DFT results

DFT (r2SCAN) predicts that V_S^{0} (site 3 of 3) in La3CdAlS7 (space group P63) (24-atom cell, from the pure elements) has a ΔEf of 4.02 eV.
hybrid DFT (HSE06) gives Cd_i^{0} in Cd5Hg2ZnS8 (space group P1) (32-atom cell, from the pure elements) a ΔEf of 1.13 eV.
DFT (r2SCAN) predicts that a neutral Si-on-Zr antisite in Zr2Al2Si2C5 (space group R-3m) (33-atom cell, from the pure elements) has a ΔEf of 3.97 eV.
DFT (LDA) predicts that V_O^{0} (site 4 of 8) in Mg3Zn5O8 (space group Pm) (32-atom cell, from the pure elements) (remark: doubtful: it includes the strain energy of another functional's geometry) has a ΔEf of 4.39 eV.
hybrid DFT (HSE06) predicts that V_Se^{0} (site 1 of 2) in Y6GeP2Se3 (space group P-1) (36-atom cell, from the pure elements) (remark: doubtful: it includes the strain energy of another functional's geometry) has a ΔEf of 4.56 eV.
DFT-PBEsol gives V_Hg^{0} (site 2 of 3) in BeHg3S4 (space group Cm) (32-atom cell, from the pure elements) a ΔEf of 2.08 eV.
DFT-PBEsol gives Pt_i^{0} in CaPtGe (space group P31m) (27-atom cell, from the pure elements) a ΔEf of 1.14 eV.
PET-OMat-S (machine-learned potential) gives Zn_In^{0} in YInZnS3 (space group Cmcm) (36-atom cell, from the pure elements) (remark: doubtful: the cell's symmetry or starting geometry may have kept it from a lower structure) a ΔEf of 1.43 eV.
DFT (r2SCAN) predicts that Ag_In^{0} in Ag9In2Ga (space group P4/mmm) (24-atom cell, from the pure elements) has a ΔEf of 0.05 eV.
SevenNet-0 (machine-learned potential) gives V_O^{0} in Sc3ZnO (space group Pm-3m) (40-atom cell, from the pure elements) a ΔEf of 6.63 eV.
DFT-PBEsol gives V_Ag^{0} (next to 9 Ag and 3 Cu) in Ag8Cu (space group P-31m) (27-atom cell, Cu-rich) (remark: doubtful) a ΔEf of 0.97 eV.
MS2 predicts that V_Te^{0} in Pb3Se2Te (space group P2/m) (24-atom cell, from the pure elements) (remark: doubtful: it includes the strain energy of another functional's geometry) has a ΔEf of 2.14 eV.
hybrid DFT (HSE06) gives a neutral Ta-on-Hf antisite (site 2 of 2) in Hf3Ta4C7 (space group C2/m) (42-atom cell, from the pure elements) (remark: doubtful: it includes the strain energy of another functional's geometry) a ΔEf of 0.35 eV.
AM05 predicts that V_Cu^{0} in AgCuIn4 (space group Fmmm) (24-atom cell, from the pure elements) (remark: doubtful: it includes the strain energy of another functional's geometry) has a ΔEf of 0.34 eV.
DFT (r2SCAN) predicts that Cu_i^{0} in CaCu2Zn9 (space group P6/mmm) (36-atom cell, from the pure elements) has a ΔEf of 0.49 eV.
hybrid DFT (HSE06) predicts that V_In^{0} (4-fold site) in ScIn2S4 (space group Imma) (28-atom cell, from the pure elements) (remark: doubtful: it includes the strain energy of another functional's geometry) has a ΔEf of -1.29 eV.
DFT-PBEsol gives Vac_V^{0} (site 5 of 9) in V9S8 (space group P1) (34-atom cell, V-rich) a ΔEf of 1.94 eV.
r²SCAN+D3(BJ)-ATM+SOC gives V_B^{0} in InBPAs (space group Pmm2) (32-atom cell, from the pure elements) (remark: doubtful: it includes the strain energy of another functional's geometry) a ΔEf of 0.18 eV.
SevenNet-l3i5 (machine-learned potential) gives H_i^{0} in Hf9TiIn2 (space group P4/mmm) (24-atom cell, from the pure elements) a ΔEf of -0.78 eV.
vdW-DF-cx gives In_Sb^{0} (site 1 of 3) in In3Al4As4Sb3 (space group Cm) (42-atom cell, from the pure elements) (remark: doubtful: it includes the strain energy of another functional's geometry) a ΔEf of 1.99 eV.
hybrid DFT (HSE06) predicts that Sc_Ga^{0} (next to 5 Fe, 5 Ga and 2 Sc) in ScFe5Ga7 (space group Cm) (26-atom cell, from the pure elements) (remark: doubtful: it includes the strain energy of another functional's geometry) has a ΔEf of 0.55 eV.
r²SCAN+SOC predicts that a neutral In-on-La antisite in La2Pd4InAl3 (space group C222) (30-atom cell, from the pure elements) (remark: doubtful: it includes the strain energy of another functional's geometry) has a ΔEf of 2.49 eV.
DFT-PBEsol predicts that a neutral Sc-on-Y antisite in YSc2N3 (space group P-3m1) (24-atom cell, from the pure elements) has a ΔEf of -0.43 eV.
hybrid DFT (HSE06) predicts that a neutral Mg vacancy (next to 2 Ag, 9 Mg and 3 Rh) in Mg3RhAg (space group Cmcm) (30-atom cell, from the pure elements) (remark: doubtful: it includes the strain energy of another functional's geometry) has a ΔEf of 1.73 eV.
BEEF-vdW predicts that Sb_i^{0} in In5GaAs2Sb4 (space group Pm) (24-atom cell, from the pure elements) (remark: doubtful: it includes the strain energy of another functional's geometry) has a ΔEf of 1.97 eV.
DFT-PBEsol predicts that V_Cu^{0} (next to 4 Al, 7 Cu and 3 Ru) in Ru2Cu7Al3 (space group P3m1) (36-atom cell, from the pure elements) has a ΔEf of 0.43 eV.
BEEF-vdW gives V_In^{0} in Pd9CuIn2 (space group P4/mmm) (24-atom cell, from the pure elements) (remark: doubtful: it includes the strain energy of another functional's geometry) a ΔEf of 2.57 eV.
DFT-PBEsol predicts that V_O^{0} in KGeO6I (space group P312) (27-atom cell, from the pure elements) has a ΔEf of 1.47 eV.
HSE06+D3(BJ) gives V_Sn^{0} (next to 3 S and 3 Se) in TiSn3S6Se2 (space group P-3m1) (36-atom cell, from the pure elements) (remark: doubtful: it includes the strain energy of another functional's geometry) a ΔEf of 2.21 eV.
AM05 gives W_Ta^{0} in TaNb2WC3 (space group R3m) (28-atom cell, from the pure elements) (remark: doubtful: it includes the strain energy of another functional's geometry) a ΔEf of 0.77 eV.
DFT-PBEsol predicts that V_S^{0} (site 1 of 5) in MgHg2Zn2S5 (space group R3m) (30-atom cell, from the pure elements) has a ΔEf of 2.20 eV.
PET-OMat-S (machine-learned potential) gives C_i^{0} in Mo5Cr3N8 (space group Pmm2) (32-atom cell, from the pure elements) a ΔEf of 2.67 eV.